{"compound": "CH3I adsorbed on W(110)", "method": "detailed balance with unit sticking on rev-vdW-DF2", "remark": "this method missed its lab check on binding energies", "log10(k_des/s⁻¹) at 200 °C": 2.7, "log10(k_des/s⁻¹) at 300 °C": 4.8, "log10(k_des/s⁻¹) at 400 °C": 6.3}
{"compound": "SiF4/Mo(110)", "method": "detailed balance with unit sticking on rev-vdW-DF2", "remark": "this method missed its lab check on binding energies", "log10(k_des/s⁻¹) at 200 °C": 12.9, "log10(k_des/s⁻¹) at 300 °C": 13.1, "log10(k_des/s⁻¹) at 400 °C": 13.2}